gaseous HfCl3(NEtMe), name: trichloro(ethylmethylamido)hafnium / ωB97M-V//ωB97X-D3(BJ) / E(cation//cation) − E(cation//neutral) -0.57 eV
hydrogen-terminated silicon (100)-(2×1) with one hydrogen atom at each end of every dimer, band of the bend of CH bonded to two C and Hf (mixed with the C-C stretch of CH bonded to two C and Hf; the highest in wavenumber of 6 such; 2 modes per cell) at the reacting site after the step Si-H* + HfCp(NMe2)3 → Si-Hf(C5H5)(NMe2)2* + HNMe2, 1.2 nm² cell / DFT-PBEsol (remark: not checked against measurements; the product may have lower forms) / IR intensity per cell with the field normal to the surface 2.0 km/mol
AlN(10-10), with one NH2 on each top Al and one H on each top N, after replacing 6.5 NH2 per nm² by Cl, 0.93 nm² cell / r²SCAN+rVV10 / valence-band maximum (VBM) of the upper half-slab on the absolute vacuum scale -7.04 eV / CBM of the slab's upper half vs. vacuum -2.94 eV
atomic Si adsorbed on Mo(110) precovered with 16.9 Si per nm², 1.12 nm² cell / rev-vdW-DF2 / shortest Si_ads–Si_surf distance 2.41 angstrom
otherwise Cl-covered Si(001)-2×1, reaction H* + H* → H2(g) (recombinative desorption) at the two atoms of one dimer (Ge-H and Ge-H), 2.36 nm² cell / r²SCAN+rVV10 / ZPVE correction to the activation barrier -0.12 eV / zero-point energy correction to the reaction energy to the separated products -0.14 eV
α-quartz SiO2(0001) with 9.7 geminal silanols per nm², ordered monolayer of the aminosilane C10H17NSi (O-H* + R-SiMe2(NMe2) → O-SiMe2R* + HNMe2, R = phenyl) / optB88-vdW on rev-vdW-DF2 geometries (remark: this kind of calculation missed its lab check; at one density or more, includes a rearrangement of the surface) / coverage Γ of lowest E per molecule (tested at 1.95, 2.44 and 3.25) 1.95 molecules/nm²
two-atom system of uncharged K and Tc in free space, lowest electronic state found, spin-unrestricted / scalar-relativistic ωB97M-V (remark: unlike r2SCAN's) / 2M_S at R = 0.35 Å 2 / 2M_S at R = 1 Å 0.00 / 2M_S at R = 1.5 Å 2 / 2M_S at R = 1.6 Å 2 / 2M_S at R = 2 Å 2
gas-phase reaction [V(NH2)4]2 → 2 V(NH2)4 / a collision-limit estimate on PBE0-D3(BJ) (remark: not checked against measurements; a ground state's spin is unsure) / upper bound on log10(k∞/s⁻¹) at 200 °C 12.0
cubic Al in Fm-3m, Sb solute–vacancy exchange jump into a neighboring Al site, 2.83 Å jump with fractional vector 0, 0.5, 0.5 / r²SCAN + a wind-force scattering model (remark: this method missed its lab check) / electron-wind coefficient K = Z*_wind ρ for current along the jump (negative for a push along the electron flow) -309 μΩ-cm
gas-phase ion-pair formation e⁻ + BH3(PMe3) → BH2(PMe3)⁺ + H⁻ + e⁻ / B2GP-PLYP-D3(BJ)//ωB97X-D3(BJ) (remark: not checked against measurements) / thermodynamic threshold energy at 0 K 9.07 eV
amorphous Ga2O3, Ga atom (bonded to 4 O; 2.46 Å from the defect) at an O vacancy (charge 0; the missing O was bonded to 3 Ga; nearest metals Ga at 1.2 Å, Ga at 1.9 Å, Ga at 2.5 Å, Ga at 3.3 Å and Ga at 3.4 Å) / HSE06 on r²SCAN geometries (remark: such values missed their lab check; a learned potential made the glass; includes a lasting rearrangement of the glass) / ⁷¹Ga C_Q -16.2 MHz
amorphous InGaZnO4, O atom (bonded to 1 In, 1 Ga and 2 Zn; to 2 In, 1 Ga and 1 Zn without the defect; 3.90 Å from the defect) at an O vacancy holding two H (charge +2; as one H on metal and a hydroxyl; the missing O was bonded to 3 In; nearest metals In at 2.0 Å, In at 2.1 Å, In at 2.3 Å, Zn at 3.1 Å and In at 3.2 Å) / HSE06 on r²SCAN geometries (remark: such values missed their lab check; a learned potential made the glass) / ¹⁷O quadrupole coupling C_Q (eQV_zz/h) -3.87 MHz